We ran PET-MAD-S 1.6 (machine-learned potential) on a nanosheet of HfZrO3Te (uniaxial strain εxx = +2%, x ∥ shortest lattice vector) and found that its energy relative to the unstrained structure is 3.002 meV atom⁻¹ and its in-plane uniaxial stress (+ tensile, − compressive) is 2.243 N/m.
When CuPt-ordered InAs0.5Sb0.5 (biaxially strained by +1% in the (10-10) plane) is calculated with CHGNet 0.3.0 (machine-learned potential), the energy relative to the unstrained structure is 0.005 meV atom⁻¹ and the average in-plane stress (tensile positive) is 0.018 GPa.
We ran PET-MAD-S 1.6 (machine-learned potential) on a nanosheet of SnPt2S2Te3Se (uniaxial strain εxx = -1.2%, x ∥ shortest lattice vector) and found that its energy relative to the unstrained structure is 1.187 meV atom⁻¹ and its in-plane uniaxial stress (+ tensile, − compressive) is -0.754 N/m.
We ran SevenNet-l3i5 (machine-learned potential) on GdPtHgCd (F-43m) (+1.6% uniaxial strain along [111]) and found that its energy relative to the unstrained structure is 0.499 meV atom⁻¹ and its uniaxial stress σ (positive in tension) is 0.410 GPa.
We ran rigid-ion Morse (force field) on hexagonal BaTiO3 (P63/mmc) (+2% uniaxial strain along [1-100], other dimensions held) and found that its energy relative to the unstrained structure is 3.869 meV atom⁻¹ and its uniaxial stress σ (positive in tension) is 4.522 GPa.
When Sn2SiGeO8 (Pmmm) (+2% biaxial strain in the (001) plane) is calculated with PET-OMAD-S (machine-learned potential), the energy relative to the unstrained structure is 14.53 meV atom⁻¹ and the average in-plane stress (tensile positive) is 10.63 GPa.
We ran SevenNet-l3i5 (machine-learned potential) on TiTaC2 (R-3m, #166) (+5.4% shear deformation between [11-20] and [0001]) and found that its energy relative to the unstrained structure is 19.56 meV atom⁻¹ and its shear stress is 10.84 GPa.
We ran PBE+D3(BJ) on Sb4SSe2Te3 (Cm, #8) (biaxially strained by -2% in the (001) plane) and found that its energy relative to the unstrained structure is 5.013 meV atom⁻¹ and its average in-plane stress (tensile positive) is -1.442 GPa.
When FeCoPt2B4 (Pm, #6) (biaxially strained by -0.8% in the (100) plane) is calculated with DFT-LDA, the energy relative to the unstrained structure is 1.271 meV atom⁻¹ and the average in-plane stress (tensile positive) is -2.947 GPa.
When WMo2Si6 (C222, #21) (+2% [100] uniaxial strain) is calculated with DFT (PBEsol), the energy relative to the unstrained structure is 6.144 meV atom⁻¹ and the uniaxial stress σ (positive in tension) is 7.275 GPa.
When Ni3AgCu2Sn2 (Cmmm, #65) (biaxially strained by +0.8% in the (100) plane) is calculated with PET-OMat-S (machine-learned potential), the energy relative to the unstrained structure is 0.646 meV atom⁻¹ and the average in-plane stress (tensile positive) is 0.893 GPa.
We ran EAM (force field) on AuPb4 (Ccce) (+4.5% shear strain between [100] and [001]) and found that its energy relative to the unstrained structure is 1.737 meV atom⁻¹ and its shear stress is 0.419 GPa.
When TaNbO5 (C2/m, #12) (-3.6% uniaxial deformation along [010], cell otherwise fixed) is calculated with DFT (r2SCAN), the energy relative to the unstrained structure is 35.36 meV atom⁻¹ and the uniaxial stress σ (positive in tension) is -20.64 GPa.
When Si6GeSn5 (P3m1, #156) (biaxially strained by -3% in the (0001) plane) is calculated with MS2, the energy relative to the unstrained structure is 25.00 meV atom⁻¹ and the average in-plane stress (tensile positive) is -5.165 GPa.
When Cu2ZnSnSe4 (I-42m) (-0.8% uniaxial strain along [100]) is calculated with PET-MAD-S 1.6+D3(BJ) (machine-learned potential), the energy relative to the unstrained structure is 0.156 meV atom⁻¹ and the uniaxial stress σ (positive in tension) is -0.289 GPa.
We ran DFT-LDA on ordered SnS0.5Se0.5 (R-3m, #166) (biaxially strained by -1% in the (10-10) plane) and found that its energy relative to the unstrained structure is 1.343 meV atom⁻¹ and its average in-plane stress (tensile positive) is -0.833 GPa.